Simulation summary

Compound & Case & Functional & Result \\
\hline
cubic diamond (carbon) & substitutional rhenium impurity, charge state 0, S = 1/2, approximately D2d symmetry & PBEsol on HSE06 geometries & net unpaired spin on all carbon atoms combined 0.34 electrons; net unpaired spin on all rhenium atoms combined 0.67 electrons \\
4H-silicon carbide & substitutional rhodium on the silicon site, 4H host, h site of the Si sublattice, -2 charge state, spin-3/2, near-C3v symmetry & DD-PBE0 on HSE06 geometries & net unpaired spin on all carbon atoms combined 1.11 electrons; net unpaired spin on all rhodium atoms combined 1.36 electrons; net unpaired spin on all silicon atoms combined 0.53 electrons \\